Computed values

formula	system	method	remark	zero-point energy contribution to the sublimation enthalpy [kJ mol⁻¹]
solid Cr(C8H11N)(CO)3 (C8H11N has SMILES CN(C)c1ccccc1)	molecular crystal, SG P-1, 4 f.u./primitive cell	rev-vdW-DF2	this method missed its lab check on differences between like compounds	-4.7
solid W(C5H8N2)(CO)5 (C5H8N2 has SMILES Cn1[c-][n+](C)cc1)	molecular crystal, space group Cc, 4 formula units per primitive cell, hypothetical packing copied from the Cr analogue	rev-vdW-DF2	this method missed its lab check on differences between like compounds	-4.8
solid Cu(C5H2F7N2)2 (C5H2F7N2 has SMILES N=C(C(F)=C([NH-])C(F)(F)F)C(F)(F)F)	molecular crystal, SG P42/n, 4 f.u./primitive cell	rev-vdW-DF2	this method missed its lab check on differences between like compounds	-1.8
sublimation of 2 Dy(C5H5)2Cl(s) to Dy2C20Cl2H20(g)	chain structure, space group P212121, 4 formula units per primitive cell	rev-vdW-DF2	this method missed its lab check on differences between like compounds	-3.9
OsF6 crystal	molecular solid, orthorhombic Pnma, 4 formula units per unit cell	rev-vdW-DF2	this method missed its lab check on differences between like compounds; the crystal's electronic state is unsure; a free molecule's electronic state is unsure	-4.1
solid Mo(C4H7)(C5H5)(CO)2 (C4H7 has SMILES C=C([CH2-])C)	molecular crystal, P21/c symmetry, primitive-cell Z = 4, hypothetical structure with the Cr analogue as template	rev-vdW-DF2	this method missed its lab check on differences between like compounds	-4.0
the sublimation 1/2 Ga2(C6H14NO)2(Me)4(s) → GaC8H20NO(g) (C6H14NO has SMILES CC(C)N([O-])C(C)C)	molecular crystal, space group P-1, 1 formula unit per primitive cell, hypothetical packing copied from the Al analogue	rev-vdW-DF2	this method missed its lab check on differences between like compounds	-6.6